First-principles data

[GAM] tetragonal NiRh2V (space group #123): E_f = -0.26 eV per atom
[r²SCAN] hexagonal Gd2Cu2GeSn (space group #187): bulk elastic modulus = 84 GPa
[PET-OMat-S (machine-learned potential)] Au2AgGa2 (space group P-3m1): E_f = -0.17 eV per atom
[HSE] rhombohedral InZn2Mg4 (space group #166) (remark: doubtful: it includes the strain energy of another functional's geometry): E_f = 0.00 eV per atom
[r²SCAN] rhombohedral ordered Sc0.5In0.5N (space group #166): directional harmonic mean hole mass ⟨1/mh*⟩⁻¹ = 0.422 m_0
[GGA-PBEsol] V2Mo (space group P-3m1) (remark: without LO-TO splitting): highest Γ-point phonon frequency = 253 cm-1
[optB86b-vdW] Sn2Te (space group P63/mmc), on the lattice of Pt2Te: computed band-gap energy = 0.00 eV
[HSEsol] Ti3Pt4 (space group I4/mmm), -0.8% uniaxial strain along [100]: volume = 15.4 Å3/atom